Simulation summary

## C dangling bond (backed by three Si, a C adatom over a second-layer C) with added Cl near the interface of SiO2 on the polar faces of 4H-SiC, 0.4 Å into the amorphous SiO2 from interface 1, the Si face (0001) of 4H-SiC against SiO2
hybrid DFT (HSE06) results
remark: one site in one model; a lower structure may be missing; the passivant also bonds to other atoms; the defect moves or rebonds away from this site; this method missed its lab check
(+2/0) charge transition level above the VBM of 4H-SiC: 0.96 eV